| formula | symmetry | functional | result |
|---|---|---|---|
| CIPS (copper indium thiophosphate) | - | r²SCAN+rVV10 and r²SCAN | elastic stiffness constant C11 118 GPa; elastic stiffness constant C12 35.7 GPa; elastic stiffness constant C13 7.5 GPa; elastic stiffness constant C22 116 GPa; elastic stiffness constant C23 7.1 GPa; elastic stiffness constant C33 35.6 GPa |
| Li2In2GeSe6 | Cc | r²SCAN+rVV10 and r²SCAN | elastic stiffness constant C44 14.2 GPa; elastic stiffness constant C55 17.6 GPa; elastic stiffness constant C66 17.2 GPa; elastic stiffness constant C15 -3.9 GPa; elastic stiffness constant C25 -1.9 GPa; elastic stiffness constant C35 -2.9 GPa |
| BaF8Mg2Sr | I-4 | r2SCAN | elastic stiffness constant C11 91.0 GPa; elastic stiffness constant C12 58.3 GPa; elastic stiffness constant C13 42.7 GPa; elastic stiffness constant C33 82.2 GPa; elastic stiffness constant C44 19.2 GPa; elastic stiffness constant C66 22.9 GPa |
| CuInSiTe4 | I-4 | r²SCAN+rVV10 and r²SCAN | elastic stiffness constant C16 -1.0 GPa |